Crystal  Case  Method  Remark  Energy difference with respect to the film in the monoclinic phase [meV per formula unit]
Al-substituted Pbca Hf0.5Zr0.5O2 (antipolar orthorhombic), Al/(all cations) = 12.5%, compensating O vacancy site fraction = 3.12%  in-plane lattice fixed to the polar phase's (001) plane at -2% biaxial strain, most stable orientation of this phase, one Hf14Zr14Al4O62 special quasirandom structure  HSE06 on r2SCAN+rVV10 geometries  not checked against measurements  58.0